DFT results

According to r²SCAN+rVV10, CuSn2O3 in P21/c has a formation energy per atom of -1.4 eV atom⁻¹.
According to r²SCAN, orthorhombic copper zinc oxide (Cu3Zn2O5) in P222, orthorhombic has a formation energy per atom of -1.1 eV atom⁻¹.
According to r²SCAN+U+rVV10, orthorhombic Ga2TiO4Se in Pbcm, orthorhombic has a formation energy per atom of -2.2 eV atom⁻¹.
At the r²SCAN level, Ag4RuO5 in R-3m shows a formation energy per atom of -0.3 eV atom⁻¹.